ordered Hf<sub>0.5</sub>Zr<sub>0.5</sub>O<sub>2</sub> in P2<sub>1</sub>, point defect K<sub>Hf</sub>, an ordered alloy, with the pure elements as reservoirs
functional: HSE06
remark: a hybrid suits this metal reservoir poorly; not checked against measurements
formation energy (E<sub>F</sub> = E<sub>g</sub>/2): 8.58 eV
equilibrium charge state for a mid-gap Fermi level: -3 e
formation energy in the +2 charge state with the Fermi level at the valence band maximum: 10.53 eV
formation energy in the +1 charge state with the Fermi level at the valence band maximum: 11.26 eV
formation energy in the -1 charge state with the Fermi level at the valence band maximum: 13.87 eV
formation energy in the -3 charge state with the Fermi level at the valence band maximum: 17.18 eV

ZrPbO<sub>3</sub> in Pbam, point defect Ge<sub>Zr</sub>, in the growth that favours it most, with chemical potentials relative to the elements of -3.59 eV for Ge and -9.04 eV for Zr
functional: r2SCAN with HSE06 band edges
remark: not checked against measurements
formation energy (E<sub>F</sub> = E<sub>g</sub>/2): 0.72 eV

ScAl7N8 in Cm, Au on Sc's site, an ordered alloy, with the pure elements as reservoirs
functional: rev-vdW-DF2 with HSE06 band edges
remark: not checked against measurements
formation energy (E<sub>F</sub> = E<sub>g</sub>/2): 7.81 eV
equilibrium charge state for a mid-gap Fermi level: -1 e

ordered Mg<sub>0.25</sub>Zn<sub>0.75</sub>Se in P-43m, point defect Ti<sub>i</sub>, an ordered alloy, with the pure elements as reservoirs
functional: r2SCAN with HSE06 band edges
remark: a lower state may be missing; not checked against measurements
formation energy (E<sub>F</sub> = E<sub>g</sub>/2): 0.90 eV
equilibrium charge state for a mid-gap Fermi level: 2 e

ordered Mg<sub>0.5</sub>Zn<sub>0.5</sub>Se in P-4m2, point defect W<sub>Mg</sub>, an ordered alloy, with the pure elements as reservoirs
functional: HSE06
remark: a hybrid suits this metal reservoir poorly; not checked against measurements
formation energy (E<sub>F</sub> = E<sub>g</sub>/2): 5.12 eV
equilibrium charge state for a mid-gap Fermi level: 1 e
formation energy in the +2 charge state with the Fermi level at the valence band maximum: 2.20 eV
formation energy in the +1 charge state with the Fermi level at the valence band maximum: 3.64 eV
formation energy in the 0 charge state with the Fermi level at the valence band maximum: 5.80 eV

ordered Ga<sub>0.25</sub>Al<sub>0.75</sub>P in P-43m, point defect In<sub>Ga</sub>, an ordered alloy, with the pure elements as reservoirs
functional: r2SCAN with HSE06 band edges
remark: not checked against measurements
formation energy (E<sub>F</sub> = E<sub>g</sub>/2): 0.39 eV
equilibrium charge state for a mid-gap Fermi level: 0.00 e

normal spinel Al<sub>2</sub>MgO<sub>4</sub>, point defect Se<sub>O</sub>, with the pure elements as reservoirs
functional: HSE06
remark: not checked against measurements
formation energy (E<sub>F</sub> = E<sub>g</sub>/2): 6.71 eV
equilibrium charge state for a mid-gap Fermi level: 0.00 e
formation energy in the +4 charge state with the Fermi level at the valence band maximum: 0.42 eV
formation energy in the +2 charge state with the Fermi level at the valence band maximum: 2.83 eV
formation energy in the +1 charge state with the Fermi level at the valence band maximum: 4.58 eV
formation energy in the 0 charge state with the Fermi level at the valence band maximum: 6.71 eV

InAlP2 in P-4m2, interstitial Si, with the pure elements as reservoirs
functional: r2SCAN with HSE06 band edges
remark: a lower state may be missing; not checked against measurements
formation energy (E<sub>F</sub> = E<sub>g</sub>/2): 3.80 eV
equilibrium charge state for a mid-gap Fermi level: 2 e

InAl3P4 in P-43m, Cu on Al's site, an ordered alloy, with the pure elements as reservoirs
functional: HSE06
remark: not checked against measurements
formation energy (E<sub>F</sub> = E<sub>g</sub>/2): 2.64 eV
equilibrium charge state for a mid-gap Fermi level: -1 e
formation energy in the 0 charge state with the Fermi level at the valence band maximum: 3.25 eV
formation energy in the -1 charge state with the Fermi level at the valence band maximum: 3.84 eV
formation energy in the -2 charge state with the Fermi level at the valence band maximum: 5.12 eV

BiSbTe3 in P2/m, Pd on Bi's site, an ordered alloy, with the pure elements as reservoirs
functional: r2SCAN+rVV10 with HSE06 band edges
remark: an unsure finite-size correction; not checked against measurements
formation energy (E<sub>F</sub> = E<sub>g</sub>/2): 0.76 eV
equilibrium charge state for a mid-gap Fermi level: -1 e

CuAu-ordered Ga<sub>0.5</sub>Al<sub>0.5</sub>As, point defect Rh<sub>Al</sub>, an ordered alloy, with the pure elements as reservoirs
functional: r2SCAN with HSE06 band edges
remark: not checked against measurements
formation energy (E<sub>F</sub> = E<sub>g</sub>/2): 2.37 eV
equilibrium charge state for a mid-gap Fermi level: 0.00 e

ZrSiO<sub>4</sub> in I4<sub>1</sub>/amd, point defect Mg<sub>Si</sub>, with the pure elements as reservoirs
functional: HSE06
remark: not checked against measurements
formation energy (E<sub>F</sub> = E<sub>g</sub>/2): 3.83 eV
equilibrium charge state for a mid-gap Fermi level: -2 e
formation energy in the -2 charge state with the Fermi level at the valence band maximum: 10.29 eV

rhombohedral Bi2Se3 in R-3m, F on Se's site, on the 6c site with 3 Bi neighbours at a mean 2.85 Å, with the pure elements as reservoirs
functional: r2SCAN+rVV10 with HSE06 band edges
remark: not checked against measurements
formation energy (E<sub>F</sub> = E<sub>g</sub>/2): -2.23 eV
equilibrium charge state for a mid-gap Fermi level: 1 e

ordered Mg<sub>0.125</sub>Zn<sub>0.875</sub>Se in F-43m, point defect Ti<sub>Zn</sub>, an ordered alloy, on the 4b site with 4 Se neighbours at a mean 2.47 Å, with the pure elements as reservoirs
functional: rev-vdW-DF2 with HSE06 band edges
remark: not checked against measurements
formation energy (E<sub>F</sub> = E<sub>g</sub>/2): 0.15 eV
equilibrium charge state for a mid-gap Fermi level: 1 e

α-Ga2O3 in R-3c, Sr on Ga's site, with the pure elements as reservoirs
functional: rev-vdW-DF2 with HSE06 band edges
remark: not converged with the cell's size; not checked against measurements
formation energy (E<sub>F</sub> = E<sub>g</sub>/2): 1.27 eV
equilibrium charge state for a mid-gap Fermi level: -1 e

alpha-NbO<sub>2</sub> in I4<sub>1</sub>/a, point defect Li<sub>i</sub>, with the pure elements as reservoirs
functional: rev-vdW-DF2 with HSE06 band edges
remark: a lower state may be missing; not checked against measurements
formation energy (E<sub>F</sub> = E<sub>g</sub>/2): -1.27 eV
equilibrium charge state for a mid-gap Fermi level: 1 e